Calculated properties

TiVSi$_4$ (P2$_1$/m), (010) surface plane, 5.3 Å thick by DFT (PBE) => mean nearest-neighbour distance 2.465 Å, extent of the slab's atomic coordinates along the surface normal 3.837 Å, minimum nearest-neighbour distance 2.374 Å